Calculated properties

Task: estimate the r²SCAN+rVV10 result for silicon (110), monolayer hydrogen-terminated (one H per top Si atom), after 2.4 H per nm² are replaced by fluorine (surface unit cell of 1.25 nm²) (remark: from a provisional projection).
Answer: initial mean ICOHP of intact Si–Si backbonds, surface Si later bonded to 1 added F -5.56 eV and mean ICOHP of remaining silicon–silicon back bonds after the modification at surface Si attached to 1 added F -5.70 eV